Computed values

Nd3NiGaS7 (space group P63) by DFT (r2SCAN) → upper limit of the phonon spectrum 391 1/cm, highest Γ-point LO phonon wavenumber 391 1/cm, ⟨ω_ph⟩ 193 1/cm, θ_D (from mean phonon frequency) 371 K, width of the largest phonon bandgap 33 1/cm, ZPVE 35.9 meV/atom
rhombohedral Yb-Cu-Al compound YbCuAl2 (space group R-3m) by DFT (r2SCAN) → upper limit of the phonon spectrum 422 1/cm, ⟨ω_ph⟩ 182 1/cm, θ_D (from mean phonon frequency) 348 K, width of the largest phonon bandgap 0 1/cm, ZPVE 33.8 meV/atom, gravimetric heat capacity at constant volume (298 K) 0.318 J/(g K)
orthorhombic VO (vanadium monoxide) (space group Pmmn) by r²SCAN+U → upper limit of the phonon spectrum 614 1/cm, highest Γ-point LO phonon wavenumber 614 1/cm, ⟨ω_ph⟩ 347 1/cm, θ_D (from mean phonon frequency) 667 K, width of the largest phonon bandgap 51 1/cm, ZPVE 64.6 meV/atom [experiment: VO (Fm-3m): Debye temperature = 614 K]
monoclinic cesium gallium sulfide CsGa3S5 (space group P2_1/c) by r²SCAN+rVV10 → upper limit of the phonon spectrum 428 1/cm, ⟨ω_ph⟩ 207 1/cm, θ_D (from mean phonon frequency) 398 K, width of the largest phonon bandgap 33 1/cm, ZPVE 38.6 meV/atom, gravimetric heat capacity at constant volume (298 K) 0.402 J/(g K)
monoclinic SnSbSe3 (space group P2_1/m) by r²SCAN+rVV10 → upper limit of the phonon spectrum 210 1/cm, ⟨ω_ph⟩ 106 1/cm, θ_D (from mean phonon frequency) 204 K, width of the largest phonon bandgap 0 1/cm, ZPVE 19.8 meV/atom, gravimetric heat capacity at constant volume (298 K) 0.255 J/(g K)
Ca2AlMoO6 (space group P21/c) by r²SCAN+U → upper limit of the phonon spectrum 826 1/cm, ⟨ω_ph⟩ 371 1/cm, θ_D (from mean phonon frequency) 712 K, width of the largest phonon bandgap 58 1/cm, ZPVE 69.0 meV/atom, gravimetric heat capacity at constant volume (298 K) 0.631 J/(g K)
cubic Ti4ON3 (space group Pm-3m) by DFT (r2SCAN) → upper limit of the phonon spectrum 585 1/cm, ⟨ω_ph⟩ 361 1/cm, θ_D (from mean phonon frequency) 693 K, width of the largest phonon bandgap 167 1/cm, ZPVE 67.2 meV/atom, gravimetric heat capacity at constant volume (298 K) 0.611 J/(g K)
Rb3VO(CO3)(O2)2 (space group Cm) by DFT (r2SCAN) → upper limit of the phonon spectrum 1619 1/cm, highest Γ-point LO phonon wavenumber 1619 1/cm, ⟨ω_ph⟩ 400 1/cm, θ_D (from mean phonon frequency) 768 K, width of the largest phonon bandgap 289 1/cm, ZPVE 74.4 meV/atom